Simulation summary

Pca2₁ HfO2 with 12.5% Gd on cation sites and 6.25% F on anion sites, fully relaxed, single Hf28Gd4O60F4 SQS by r2SCAN+rVV10 (remark: not checked against measurements) -> lattice parameter a 5.269 Å, b-axis length 5.074 Å, lattice constant c 5.112 Å
layered hexagonal (held flat) AlN with B on 4.17% of the cation sites and La on 4.17% of the cation sites, stress-free, one quasi-random Al44B2La2N48 cell by r2SCAN meta-GGA (remark: not checked against measurements) -> lattice parameter a 3.324 Å, lattice constant c 4.257 Å
rock salt ZnO with Na on 16.7% of the cation sites and Y on 16.7% of the cation sites, stress-free, one quasi-random Zn32Na8Y8O48 cell by r2SCAN meta-GGA (remark: not checked against measurements) -> lattice parameter a 4.451 Å
perovskite SrZrO3 supercell of 8 formula units with 1 Zr replaced by Al and another 1 by Nb, stress-free P-1 structure, most stable ordering found, pseudocubic frame with a ≤ b ≤ c by r2SCAN+rVV10 (remark: not checked against measurements) -> lattice parameter a 4.046 Å, cell length b 4.047 Å, lattice parameter c 4.055 Å, formula unit volume V_fu 66.40 Å^3, mean bridging-anion bond angle between neighbouring octahedra 160.8 deg, largest deviation of α, β or γ from 90° 0.1 deg
180° wall with an (010) wall plane in the polar o-phase (Pca2_1) of Hf0.944La0.028Ta0.028O2, tetragonal order parameter not reversed, polar layers in phase, one randomly generated arrangement with 216 sites by r2SCAN+rVV10 -> a-axis lattice constant of the single-domain state 5.242 Å, lattice constant b (of a single domain) 5.038 Å, single-domain lattice constant c 5.057 Å
zinc blende GaN with Mg on 8.33% of the cation sites and Sn on 8.33% of the cation sites, stress-free, one quasi-random Ga40Mg4Sn4N48 cell by DFT-LDA (remark: not checked against measurements) -> lattice parameter a 4.509 Å
polar orthorhombic (Pca21) ZrO2 with La on 6.25% of the cation sites, Sc on 6.25% of the cation sites and compensating vacancies on 3.12% of the O sites, stress-free, one quasi-random Zr28La2Sc2O62 cell by r2SCAN meta-GGA (remark: not checked against measurements; a more distorted form of the stress-free polar phase is lower) -> lattice parameter a 5.301 Å, b-axis length 5.099 Å, lattice constant c 5.153 Å
(Be, Si) co-doped layered hexagonal GaN with 4.17% Be and 4.17% Si on the cation sites, layers held flat, fully relaxed, single Ga44Be2Si2N48 SQS by r2SCAN+rVV10 (remark: not checked against measurements) -> lattice parameter a 3.268 Å, lattice constant c 4.715 Å